Simulation summary

MnS2 in No. 58, +1.5% uniaxial strain along [100]
functional: r2SCAN
net magnetic moment: 0.00 μB/atom